Computed values

Task: estimate the DFT-r2SCAN result for Dy₂SrO₄ (Pnma).
Answer: strongest infrared line 254 cm-1, strongest infrared line's intensity 1806 km/mol, total infrared intensity 5436 km/mol and highest polar longitudinal frequency 625 cm-1

Q: What does DFT-HSE06 give for the Mg 2p3/2 level in MgB₉N (R3̄m)?
A: The binding energy from the valence band top is 50.22 eV.

Q: What does DFT-HSE06 give for Na2MgCl4 (Pbam)?
A: The electronic permittivity is 2.55, the refractive index is 1.60, the birefringence is 0.017, the reflectance below the gap is 0.053 and the electronic polarisability is 12.6 Å³ per formula unit.
As measured, it has a refractive index of 1.6 (at 589 nm, greatest principal value).

Task: estimate the HSE06+SOC result for electrons as charge carriers in Ta₂Bi₂SrO₉ (Cmc2₁).
Answer: Seebeck coefficient at 600 K (doping 1e+18 per cm³) -622 μV/K, Seebeck coefficient at 600 K (doping 1e+19 per cm³) -424 μV/K, Seebeck coefficient at 600 K (doping 1e+20 per cm³) -232 μV/K and Seebeck coefficient at 600 K (doping 1e+21 per cm³) -87 μV/K